DFT results

Q: What does r²SCAN ΔSCF on r²SCAN+rVV10 geometries give for a surface Hf atom (bonded to 5 O and F, and to C of the adsorbate; 3.4 Å below the adsorbate-free surface's top heavy atom) beside intact adsorbed Ru(EtCp)2 on amorphous HfO2 with a surface fluorine density of 6.7 nm⁻² (0.84 nm⁻² coverage) (remark: its lab check passed, but had no case like this; one small patch, and a learned potential made the glass; the surface is metastable, as it has a lower form; its calibration, in a metal, may not carry over; less sure, as electrons probably drifted into a level that the hole pulls down; less sure for a transition metal in a compound)?
A: The binding energy Eb of the hafnium 4f7/2 level with respect to the vacuum level of the surface without adsorbates (calibrated to one measured line) is 22.45 eV.